Simulation summary

According to r2SCAN, cubic Zr6Zn23 in No. 225 has an average Bader charge of Zr of 1.18 e and an average Bader charge of Zn of -0.31 e. At the r2SCAN+rVV10 level, monoclinic BaGeS3 in No. 14 shows an elastic stiffness C44 of 22.7 GPa, an elastic stiffness C55 of 20.3 GPa, an elastic stiffness C66 of 19.9 GPa, an elastic stiffness C15 of 5.7 GPa, an elastic stiffness C25 of 4.4 GPa and an elastic stiffness C35 of -2.3 GPa. At the r2SCAN level, orthorhombic Sr2NiGe3 in No. 25 shows an unscreened Drude plasma frequency ħω_p of 3.37 eV, a minimum unscreened ħω_p over polarizations of 2.39 eV, a lowest plasmon energy ħω_pl of 13.06 eV, an opaque-surface solar absorptance α_sol of 55 %, a luminous transmittance T_lum for a 10 nm thin film of 36 % and a width of the hyperbolic frequency range of 0.00 eV. At the r2SCAN level, HfZrRh2Sb2 in R3m shows a m_h (∥ ab) of 0.52 m₀ and a c-axis hole mass m_h,c of 0.56 m₀. According to r2SCAN, tetragonal LiCmMo2O8 in No. 82 has a m_h (∥ ab) of 13 m₀ and a c-axis hole mass m_h,c of 36 m₀. At the r2SCAN level, Sc2Ru5GaSi2 in P4/mbm shows a formation energy of -0.71 eV per atom. At the r2SCAN+rVV10 shifted to the HSE06 gap level, orthorhombic CsPSeS2 in No. 71 shows a RI (long-wavelength limit) of 2.13, an optical permittivity ε_opt of 4.54, a real refractive index (589 nm) of 2.26, a Δn(λ → ∞) of 0.172, a Δn at 589 nm of 0.201 and a photon energy at which the direct absorption coefficient reaches 1 μm⁻¹ of 2.62 eV. According to r2SCAN+rVV10, monoclinic C10H18CuN2O8 in No. 14 has an average Bader charge of N of -1.31 e, an average Bader charge of H of 0.19 e, an average Bader charge of Cu of 1.30 e, an average Bader charge of C of 0.78 e and an average Bader charge of O of -1.24 e. According to r2SCAN, rhombohedral Ba2Pd6SnB in No. 166 has a B quadrupolar coupling magnitude of 0.204 MHz and a frequency of the uppermost B NQR line of 0.102 MHz. At the r2SCAN level, Zr6RuPt in I4/mmm shows an optical reflectivity R at 450 nm of 53 %, an optical reflectivity R at 550 nm of 60 %, an optical reflectivity R at 633 nm of 63 % and an optical reflectivity R at 650 nm of 63 %. At the r2SCAN level, tetragonal TlAg2VS4 in No. 121 shows an average electron effective mass of 0.41 m₀. According to r2SCAN+rVV10, orthorhombic TlPb2NpCl8 in No. 47 has a 300 K effective density of valence-band states N_V of 9.3e+20 cm⁻³, an energy separation to the next valence band of the same spin of 0.05 eV and an energy separation between the spin-up and spin-down valence-band maxima of 1.12 eV. According to r2SCAN+rVV10, monoclinic ZnPaBr6 in No. 12 has an in-plane electron mass of 1.4 m₀, an electron density-of-states effective mass of 1.9 m₀, an effective DOS N_c (T = 300 K) of 6.8e+19 cm⁻³, an energy offset of the next same-spin conduction band of 0.22 eV, an E_CBM(opposite spin) − E_CBM of 0.39 eV and a valence-band density-of-states effective mass of 22 m₀. At the r2SCAN shifted to the HSE06 gap level, orthorhombic KBi3O4Cl2 in No. 63 shows a RI (long-wavelength limit) of 2.12, an optical permittivity ε_opt of 4.49, a real refractive index (589 nm) of 2.19, a Δn(λ → ∞) of 0.129, a Δn at 589 nm of 0.142 and a constringence of 22. According to r2SCAN+rVV10, monoclinic C3H6S4 in No. 14 has an average electron effective mass of 0.77 m₀. At the r2SCAN+rVV10 level, GaTiSe3 in P21/m shows a Ga 4s contribution to N(E_F) in states per eV per Ga atom of 0.023, a Ga 4p contribution to N(E_F) in states per eV per Ga atom of 0.013, a Ti 3d contribution to N(E_F) in states per eV per Ti atom of 0.65 and a Se 4p contribution to N(E_F) in states per eV per Se atom of 0.038.